Simulation summary

SrLaZn<sub>2</sub>Si<sub>2</sub> (11-20) surface (space group P-3m1), film thickness 8.4 Å
functional: HSE06 hybrid DFT
density of states within about 0.2 eV of the Fermi level: 0.324 states/eV per atom